According to r2SCAN + SOC, conduction electrons in Sr3SeO6 (No. 14) has a S (900 K, doping 1e+18 cm⁻³) of -712 uV/K, a S (900 K, doping 1e+19 cm⁻³) of -514 uV/K, a S (900 K, doping 1e+20 cm⁻³) of -320 uV/K and a S (900 K, doping 1e+21 cm⁻³) of -144 uV/K. At the r2SCAN + SOC level, holes in Pt4TiHf2Sb4 (No. 121) (remark: The undoped crystal's own electrons and holes change the coefficient by 10 μV/K or more up to 10¹⁸ per cm³ at 900 K, and the second set's often at heavier doping and lower temperature too. Those values hang on the gap, and on giving electrons and holes the same relaxation time. HSE06 gives these bands a gap of 1.19 eV) shows a maximum PF/τ at 300 K of 14 ×10¹⁰ W/(m K² s), a maximum PF/τ at 600 K of 33 ×10¹⁰ W/(m K² s) and a maximum PF/τ at 900 K of 47 ×10¹⁰ W/(m K² s).